Computed values

Crystal, Symmetry, Method, Remark, Energy relative to the P-62m structure [meV/atom]
Ti₂Ge, "I4/mcm, #140", vdW-DF-cx, doubtful: it includes the strain energy of another functional's geometry, 60.10
PtAg₅, "P4/mmm, #123", PET-MAD-S 1.6 (machine-learned potential), -, 5.47
Pd2Ge, I4/mmm, PET-OMat-S (machine-learned potential), -, 80.96
Ti₂Si, "P6₃/mmc, #194", hybrid DFT (HSE06), doubtful: it includes the strain energy of another functional's geometry, 59.06